Computed values

Within vdW-DF3-opt1, B2Br3I3 [Pm] (at 4 GPa) is found to have a cell volume per atom of 27 Å³ per atom.
orthorhombic C₂Cl₄N₃P [Cmcm, orthorhombic] (-0.75% biaxial strain in the (010) plane) was studied in r2SCAN+D3(BJ), where its cell volume per atom equals 19 Å³ per atom.
Within SevenNet-l3i5 (machine-learned potential), rhombohedral MgAl₂HfO₆ [R3, rhombohedral] is found to have a cell volume per atom of 10 Å³ per atom.
Within PBEsol+D3(BJ)-ATM, trigonal Ga₃Al₃P₄N₂ [P3m1, trigonal] (-2.4% biaxial strain in the (11-20) plane) is found to have a cell volume per atom of 16 Å³ per atom.